Simulation summary

We ran SevenNet-0 (machine-learned potential) on CsTlO2 (space group R-3m) (-1.5% biaxial strain in the (0001) plane) and found that its energy relative to the unstrained structure is 3.637 meV atom⁻¹ and its mean biaxial stress (tension positive) is -2.083 GPa.

We ran DFT (PBEsol) on Sr2SiF8 (space group #12) (+3% uniaxial strain along [001], other dimensions held) and found that its energy relative to the unstrained structure is 4.951 meV atom⁻¹ and its uniaxial normal stress (compression negative) is 3.574 GPa.

When KMgPCl6 (space group P312) (+3.6% biaxial strain in the (10-10) plane, other dimensions held) is calculated with DFT (r2SCAN), the energy relative to the unstrained structure is 6.901 meV atom⁻¹ and the mean biaxial stress (tension positive) is 0.962 GPa.

We ran DFT (r2SCAN) on ordered Ga0.75Al0.25P0.25Sb0.75 (space group #8) (-1% biaxial strain in the (010) plane) and found that its energy relative to the unstrained structure is 2.226 meV atom⁻¹ and its mean biaxial stress (tension positive) is -1.351 GPa.

When Pt2Mo-type VNi2 (-0.8% biaxial strain in the (001) plane) is calculated with PET-OMAD-S (machine-learned potential), the energy relative to the unstrained structure is 1.932 meV atom⁻¹ and the mean biaxial stress (tension positive) is -3.552 GPa.

When quartz-type GeO2 (-1.5% biaxial strain in the (0001) plane) is calculated with r2SCAN+D3(BJ), the energy relative to the unstrained structure is 1.482 meV atom⁻¹ and the mean biaxial stress (tension positive) is -1.212 GPa.

When bismuthinite (Bi2S3) (-2.4% uniaxial strain along [001], other dimensions held) is calculated with PET-OMat-S+D3(BJ) (machine-learned potential), the energy relative to the unstrained structure is 3.326 meV atom⁻¹ and the uniaxial normal stress (compression negative) is -1.893 GPa.

We ran DFT (PBEsol) on BeCdZn2S4 (space group #160) (+1.5% biaxial strain in the (0001) plane) and found that its energy relative to the unstrained structure is 3.571 meV atom⁻¹ and its mean biaxial stress (tension positive) is 1.953 GPa.

When SeTe2 (space group #1) (+1% biaxial strain in the (001) plane, other dimensions held) is calculated with rVV10, the energy relative to the unstrained structure is 1.627 meV atom⁻¹ and the mean biaxial stress (tension positive) is 0.780 GPa.

We ran SevenNet-l3i5 (machine-learned potential) on Ga4N3As (space group P3m1) (+3% biaxial strain in the (10-10) plane) and found that its energy relative to the unstrained structure is 11.52 meV atom⁻¹ and its mean biaxial stress (tension positive) is 4.262 GPa.

When Sn2PtS3Se3 (space group #8) (+2% biaxial strain in the (001) plane) is calculated with r2SCAN+rVV10, the energy relative to the unstrained structure is 8.748 meV atom⁻¹ and the mean biaxial stress (tension positive) is 2.956 GPa.

We ran DFT (r2SCAN) on ordered Ga0.5Al0.5P (space group #115) (-1.6% biaxial strain in the (110) plane) and found that its energy relative to the unstrained structure is 5.124 meV atom⁻¹ and its mean biaxial stress (tension positive) is -2.476 GPa.